Computed values

bare amorphous InGaZnO4, Si atom (in H2ISi; bonded to 2 H and I, and to O of the surface) of reacted SiH2I2 (split into H2ISi (on O) and I (on Zn)), coverage 0.86 per nm²
functional: r²SCAN+rVV10
remark: one small patch, and a learned potential made the glass; other products may be lower
d_min(Si–H): 1.47 angstrom
largest bond length d(Si–H): 1.48 angstrom
d_Si-I: 2.47 angstrom
Si–O bond length to the surface: 1.63 angstrom
height along the surface normal, measured from the adsorbate-free slab's topmost heavy atom: 1.5 angstrom